Simulation summary

[DFT-PBEsol] a-SiO₂ surface at a coverage of 4.1 OH/nm², band of the Si-O stretch of OH bonded to Si (mixed with the motion of the slab's own bonds; the higher in wavenumber of 2 such; one mode per cell) at the reacting site before the step O-H* + SiH2I2 → O-SiH2I* + HI, A_cell = 1.5 nm² (remark: one small patch, and a learned potential made the glass): mean length of the stretching bonds = 1.629 Å
[r2SCAN+rVV10] unpassivated Si(100) reconstructed into asymmetric dimers with p(2×2) periodicity, band of the Hf-N stretch of N bonded to two C and Hf (mixed with the rock of CH3 bonded to C; skeletal bend at N bonded to two C and Hf; 2 modes per cell) at the reacting site after the step Hf(NEtMe)4 → Hf(NEtMe)3* + NEtMe*, A_cell = 1.2 nm² (remark: the product may have lower forms): mean length of the stretching bonds = 2.001 Å, Cartesian force constant between the bond's two atoms (along the bond) = 19.6 eV/Å², share of the named motion in the band = 30 %